Compound; Space group; Method; Mean atomic volume [Å³/atom]
Ag₄Hg₂Sn₂SeS₃Te₄; Cm; PET-OMAD-S (machine-learned potential); 28.6
YPt₂Zn₃; P6/mmm; r2SCAN; 17.1